At the r²SCAN+rVV10 level, the band of the N-H stretch of weakly hydrogen-bonded NH bonded to two Si (one mode per cell) at the reacting site before the step N-HfCl3* + N2H4 → N-HfCl2(NHNH2)* + HCl (earlier: HfCl4 binds at N-H and loses Cl as HCl) on β-phase Si3N4 (0001) surface with areal densities of 6.0 NH2/nm² and 6.0 NH/nm² (A_cell = 1.5 nm²) (remark: not checked against measurements) shows an out-of-plane IR intensity per cell of 12 km/mol.

According to r2SCAN, an O atom (bonded to 4 In at 2.18 to 2.23 Å) in amorphous InGaO_x (In/Ga = 3/1) (no defects, quench #7) (remark: such values missed their lab check; a learned potential made the glass) has a ¹⁷O C_Q of 2.60 MHz and an asymmetry parameter of the nuclear quadrupole interaction of 0.88.